{"formula": "tin fluoride (SnF3)", "sg": "Fm-3m, No. 225", "xc": "r2SCAN", "volume per atom [Å3/atom]": 20.6}